First-principles data

* monoclinic BeBa₂Li₂Si₅O₁₄ (Cc): r2SCAN meta-GGA volume 12 Å³/atom
* monoclinic C₂H₆SBr₂ (P2₁/m): r2SCAN+D4 volume 14 Å³/atom
* AlVMo2O6 (R-3): r2SCAN+U volume 11 Å³/atom
* trigonal CdNa₂Se₂ (P3m1): r2SCAN meta-GGA volume 25 Å³/atom